Computed values

formula, symmetry, system, functional, remark, substitution energy [eV]
Ir2Si, Pnma, "substitutional antimony on the iridium site (site 1 of 2), 1 in 16", optB88-vdW, doubtful: it includes the strain energy of another functional's geometry, 2.83
CrAuSe4, P2/m, "Ta substituting for Cr, 1 in 4", WC, doubtful: it includes the strain energy of another functional's geometry, -0.01
CdZnGe2As4, I-4, "Ga substituting for Ge (site 2 of 2), 1 in 8", HSE06 hybrid DFT, doubtful: it includes the strain energy of another functional's geometry, 0.05
Pd5Al3, Pbam, "substitutional nickel on the aluminum site (8-fold site), 1 in 12", HSE06 hybrid DFT, -, 2.02
CaIrFeGe2, I-4m2, "Ru substituting for Fe, 1 in 5", r2SCAN+rVV10, -, -0.88
HfNiP, Pnma, "substitutional yttrium on the hafnium site, 1 in 8", r2SCAN meta-GGA, -, 0.13
cinnabar-type HgSe, P3_221, "substitutional rhenium on the mercury site, 1 in 12", HSE06 hybrid DFT, -, 2.73
Hg7Se2Te5, P1, "substitutional antimony on the mercury site (site 5 of 7), 1 in 14", HSE06 hybrid DFT, doubtful: it includes the strain energy of another functional's geometry, 1.56
CaGa4O7, C2/c, "substitutional lead on the gallium site (site 2 of 2), 1 in 8", r2SCAN meta-GGA, -, 3.91
Ba2Au2SnAs, P-6m2, "substitutional gallium on the arsenic site, 1 in 4", HSE06 hybrid DFT, doubtful, 1.34
YNi3Cu2, P6/mmm, "substitutional cobalt on the nickel site, 1 in 18", DFT-LDA, doubtful: it includes the strain energy of another functional's geometry, 0.51
Ca8PtIn2, P-1, "Ag substituting for In, 1 in 6", PET-OMat-S (machine-learned potential), -, 0.66